DFT results

Co1 Fe4 [Fmmm, no. 69], applied [100]–[010] shear of +6.75% by RPBE => density of states N(E) averaged over approximately E_F ± 0.2 eV 0.759 states/eV per atom, spin polarization ratio near the Fermi energy 0.91 %, largest local magnetic moment (spin contribution) 2.449 μ_B
CuO2 (copper peroxide) [Cmcm, no. 63], P = 20 GPa by DFT (LDA) => density of states N(E) averaged over approximately E_F ± 0.2 eV 0.761 states/eV per atom
face-centered cubic palladium, P = 2.5 GPa by DFT-PBEsol => density of states N(E) averaged over approximately E_F ± 0.2 eV 2.097 states/eV per atom, average Fermi velocity 3.041 10⁵ m/s, ħω_p (directional average) 7.559 eV, direction-averaged ρλ 4.020 10⁻¹⁶ Ω m² [expt.: Pd (Fm-3m) at ambient pressure: plasma energy 6.5 eV (crystalline, Drude fit)]
Ta3Nb2C5 [C2/m], -1.2% biaxial strain in the (010) plane by DFT-PBEsol => density of states N(E) averaged over approximately E_F ± 0.2 eV 0.322 states/eV per atom, strain energy E_s 7.343 meV per atom, mean in-plane stress σ_∥ (positive = tensile) -8.554 GPa
Sn1 Te4 W1 [P-6m2, no. 187] by vdW-DF-cx => density of states N(E) averaged over approximately E_F ± 0.2 eV 0.425 states/eV per atom
Co3 Fe1 Mn1 Ni3 [P-4m2, no. 115], biaxially strained by +3.6% in the (001) plane, cell otherwise fixed by DFT (LDA) => density of states N(E) averaged over approximately E_F ± 0.2 eV 1.248 states/eV per atom, spin polarization ratio near the Fermi energy -3.64 %, largest local magnetic moment (spin contribution) 2.746 μ_B
Co3 Mo2 Ni3 [P4mm, no. 99] by DFT-PBE => density of states N(E) averaged over approximately E_F ± 0.2 eV 1.200 states/eV per atom
Te4 V1 W1, atomically thin sheet, at the lattice parameters of WMoTe4 by DFT-PBEsol => density of states N(E) averaged over approximately E_F ± 0.2 eV 0.601 states/eV per atom, spin polarization ratio near the Fermi energy -18.12 %, largest local magnetic moment (spin contribution) 0.369 μ_B
CaAl2Si2 [P-3m1], +3% biaxial strain in the (0001) plane, other dimensions held by DFT-PBE => density of states N(E) averaged over approximately E_F ± 0.2 eV 0.159 states/eV per atom, strain energy E_s 19.18 meV per atom, mean in-plane stress σ_∥ (positive = tensile) 4.540 GPa
Ge1 Sn1 [I-4m2, no. 119] by PBEsol+SOC => density of states N(E) averaged over approximately E_F ± 0.2 eV 0.426 states/eV per atom, average Fermi velocity 12.53 10⁵ m/s
rutile tantalum dioxide [P42/mnm, no. 136], applied [001]–[100] shear of +1.5% by DFT-PBEsol => density of states N(E) averaged over approximately E_F ± 0.2 eV 0.396 states/eV per atom, strain energy E_s 0.842 meV per atom, σ_shear 1.531 GPa
Au1 In4 [Ccce, no. 68], -1% biaxial strain parallel to (010) by SCAN => density of states N(E) averaged over approximately E_F ± 0.2 eV 0.376 states/eV per atom
Mg2 Sc1 Ta1 [Pmm2, no. 25], +0.8% biaxial strain parallel to (001) by DFT-r2SCAN => density of states N(E) averaged over approximately E_F ± 0.2 eV 0.888 states/eV per atom
inverse perovskite Sc3InN by DFT-PBE => density of states N(E) averaged over approximately E_F ± 0.2 eV 0.492 states/eV per atom
Ga1 Ru3 [Fm-3m, no. 225] by vdW-DF-C09 => density of states N(E) averaged over approximately E_F ± 0.2 eV 0.913 states/eV per atom, average Fermi velocity 2.264 10⁵ m/s, spin polarization ratio near the Fermi energy -13.35 %, largest local magnetic moment (spin contribution) 0.865 μ_B
Co1 Fe2 Pt1 [Pmmm, no. 47] by DFT-PBEsol => density of states N(E) averaged over approximately E_F ± 0.2 eV 1.088 states/eV per atom, average Fermi velocity 2.867 10⁵ m/s, spin polarization ratio near the Fermi energy -52.44 %, largest local magnetic moment (spin contribution) 2.655 μ_B